| compound | symmetry | case | functional | remark | net spin magnetic moment per cell [μ_B] | largest atomic spin magnetic moment [μ_B] |
|---|---|---|---|---|---|---|
| WMoO6 | P4mm, no. 99 | Nb atom occupying a W lattice site (NbW), 1 in 4 | vdW-DF-C09 | doubtful: the cell's symmetry or starting geometry may have kept it from a lower structure | 0.000 | 0.000 |
| ZnIn2S4 | Fd-3m | Mg substituting for In, 25% Mg | PBE | doubtful: the moment doesn't fit the electron count, so bands are partly filled on this k-mesh | 0.805 | 0.068 |